the elementary step Al(CH₃)₂* + TaBr₅* → Al(CH₃)₂Br* + TaBr₄* on Al-terminated Al₃Ta(110) was studied in rev-vdW-DF2 (remark: this method puts whole depositions too far uphill), where its ΔEr (each adsorbed species calculated separately) equals -1.55 eV.
Within r2SCAN ΔSCF, a fluorine substitutional on oxygen in cubic yttrium oxide (charge -1, atom: Y with 5 O at 2.25 to 2.35 Å and 1 F at 2.32 Å, 2.2 Å from the defect) (remark: such values missed their lab check, which had only other elements) is found to have an Y 3d core-level shift relative to the same site in the perfect crystal of -0.52 eV, an Y 3d XPS chemical shift vs. the mean of all yttrium sites in the defect-free crystal of -0.55 eV, an initial-state component of the yttrium 3d XPS chemical shift, referenced to the same crystallographic site in the defect-free host of -0.09 eV and a final-state contribution to the Y 3d core-level shift relative to the same site in the perfect crystal of -0.43 eV.
Within HSE06, Se on N's site in wurtzite AlN in P63mc (in its lowest form at each charge) (remark: not checked against measurements) is found to have a (+1/0) charge transition level above the VBM at -1.5% hydrostatic volume change of 5.243 eV, a (+1/0) charge transition level above the VBM at +1.5% hydrostatic volume change of 5.147 eV, a Fermi level above EV at which the stable charge state changes between +1 and 0, with -2% biaxial strain in the (001) plane of 5.361 eV, a Fermi level above EV at which the stable charge state changes between +1 and 0, with +2% biaxial strain in the (001) plane of 4.995 eV, a (+1/0) charge transition level above the VBM at -1% strain under uniaxial stress along [100], most favorable defect orientation of 5.221 eV and a (+1/0) charge transition level above the VBM at +1% strain under uniaxial stress along [100], most favorable defect orientation of 5.154 eV.
wurtzite Al₀.₇₅Sc₀.₂₅N with 8.33% Zn on the cation sublattice and 8.33% O on the anion sublattice (σ = 0, monodomain, single SQS configuration, Al₃₂Sc₁₂Zn₄N₄₄O₄) was studied in HSE06 (remark: not checked against measurements), where its stress-form piezoelectric constant (e33) equals 2.35 C m⁻², its stress-form piezoelectric constant (e31) equals -0.71 C m⁻², its stress-form piezoelectric constant (e15) equals -0.27 C m⁻² and its thin-film piezoelectric stress constant e31,f (clamped) equals -1.99 C m⁻².
A Hf atom (in Cl3Hf; bonded to 3 Cl, and to 2 O of the surface) of reacted HfCl4 (split into Cl3Hf (on Al and O) and Cl (on Al)) on bare a-Al₂O₃ surface (coverage 0.90 × 10¹⁴ cm⁻²) was studied in HSE06 ΔSCF on r2SCAN+rVV10 geometries (remark: its lab check passed, but had no case like this; one small patch, and a learned potential made the glass; its calibration, in a metal, may not carry over; other products may be lower; less sure for a transition metal in a compound), where its hafnium 4f7/2 ionisation energy referred to the adsorbate-free surface's vacuum level after calibration against a single measured line equals 23.53 eV.
Within rev-vdW-DF2, the reaction AlH3(N(CH3)3)* → AlH3* + N(CH3)3* on Ir(111) precovered with 11.6 F per nm² (1.03 nm² surface supercell) (remark: this method missed its lab check on clean surfaces' barriers; only an estimate, as no saddle converged) is found to have a transition-state energy referenced to the vapor-phase reactant of -3.80 eV.
The reaction [S]* + HfCl4 → Cl* + [S]HfCl3* at a full inhibitor layer of benzenethiol (bound by PhSH → C6H5* + S* + ½ H2; 2.0 per nm²) on clean W(110) (1.48 nm² surface unit cell) was studied in r2SCAN+rVV10 (remark: not checked against measurements), where its ETS − E(separated reactants) equals -1.17 eV, its activation energy Ea referenced to the adsorbed state equals 0.14 eV, its ΔEr for forming the adsorbed products from the non-interacting reactants equals -1.29 eV and its ΔE, separated reactants → separated products equals 3.69 eV.
Within LC-ωPBE-D3(BJ)/SMD//B3LYP-D4 with no outer waters, the aqueous-phase conversion of [La(H₂O)₉]³⁺ to [La(H₃SiO₄)(H₂O)₇]²⁺ by uptake of H₃SiO₄⁻ and loss of 2 H₂O (ligand, in any protonation state: silicate) (remark: the same calculation in ωB97M-V/SMD missed its lab check; the method's mean absolute error on like measurements is 8.8 log units) is found to have a log₁₀ K_bind (25 °C) of 9.7.
Within r2SCAN molecular dynamics, the recoil ejection of Si from the surface of clean Si(100)-p(2×2) with buckled dimers (kick 25° from the outward normal at a random open azimuth to the Si atom, which has 3 Si-Si bonds to the surface and is outermost, 1.18 nm² cell at 0 K, one trajectory after a recoil of 9.555 eV) is found to have a height gained by the silicon atom after 79.77 fs of 3.53 angstrom and a height gained by the silicon atom after 104.48 fs of 4.02 angstrom.
Within RPBE ΔSCF on r2SCAN+rVV10 geometries, a C atom (in C2H5O; bonded to 2 H, O and C) of reacted EtOH (split into C2H5O (on Ta) and H (on Ta)) on clean Ta(110) (coverage 0.81 × 10¹⁴ cm⁻²) (remark: other products may be lower) is found to have a C 1s binding energy (referenced to the Fermi level, calibrated to one measured line) of 286.30 eV.
the gas-phase reaction Ru(mmp)2 → Ru(mmp) + mmp (mmp: 1-methoxy-2-methyl-2-propoxo) was studied in ωB97M(2)//PBE0-D3(BJ) (remark: not checked against measurements), where its enthalpy of bond dissociation at 298 K equals 473.3 kJ mol⁻¹.
The boron interstitial in baddeleyite-type hafnium oxide (charge -2, spin 1/2, about C1 symmetry, nucleus: Hf with 7 O at 2.03 to 2.29 Å and 1 B at 2.55 Å, 2.55 Å from the atom with the most spin) was studied in r2SCAN on HSE06 geometries (remark: hardly checked against measurements for such a metal; this charge is never the stable one; the orbital term is left out, and may be large; the isotropic part lacks core polarization), where its ¹⁷⁷Hf Fermi contact hyperfine interaction equals -10.3 MHz and its ¹⁷⁷Hf dipolar HFC A_dip (A∥ = A_iso + 2A_dip) equals 3.74 MHz.
Within HSE06, the oxygen–oxygen complex (O_{C}–O_{C}) in 4H-silicon carbide in No. 186 (4H polytype, charge -1, spin 1/2, on the hexagonal site of C and the hexagonal site of C, about C1 symmetry, nucleus: Si with 3 C at 1.94 to 1.98 Å and 1 Si at 2.35 Å, 2.9 Å from the atom with the most spin) is found to have a Voronoi spin population of the atom of 0.127 electrons, an atomic s spin population ρs (PAW sphere) of 0.001 electrons, a spin-up minus spin-down p occupation in the atom's PAW sphere of 0.013 electrons and an integrated d spin density inside the atomic PAW sphere of 0.020 electrons.
Within RPBE//r2SCAN+rVV10, the reaction CH3S* → CH3* + S* at a full inhibitor layer of methanethiol (bound by MeSH → CH3S* + ½ H2; 6.3 per nm²) on bare Ru(0001) (1.57 nm² cell) (remark: r2SCAN+rVV10 missed its lab check on layers' densities and losses; the products may lie far above their lowest places) is found to have a reaction energy excluding product desorption of 0.12 eV.
The reaction Zn* + PEt3(g) → Zn(PEt3)* at a top Zn atom (originally bonded to 4 F and 1 O) on fluorinated wz-ZnO(101̄0), 11.9 F nm⁻² (surface unit cell of 1.34 nm²) was studied in ωB97M-V//r2SCAN+rVV10 (remark: not checked against measurements; a state may be metastable; the surface is metastable, as it has a lower form), where its reaction energy ΔE for taking up the ligand equals -1.68 eV.
Within r²SCAN, the vacancy–vacancy complex (V_{O}–V_{O}) in monoclinic ordered Hf₀.₅Zr₀.₅O₂ in No. 7 (polar orthorhombic phase, Hf and Zr in alternate (001) planes, charge +2, on the O site with 2 Hf at 2.04 to 2.13 Å and 1 Zr at 2.17 Å and the O site with 2 Hf at 2.12 to 2.24 Å and 2 Zr at 2.15 to 2.26 Å, atom: Zr with 6 O at 2.04 to 2.24 Å, 2.2 Å from the defect) (remark: the vacancy's electrons may be shared out unevenly) is found to have a ground-state Bader charge of Zr of 2.17 e and a Δq_Bader(Zr) relative to the pristine bulk of -0.50 e.